Task: estimate the r²SCAN result for Cs2Zn(CO3)2 (space group I-42d).
Answer: crystallographic density Dx 4.10 g/cc, energy relative to competing phases 37 meV/atom and cohesive energy 4.90 eV per atom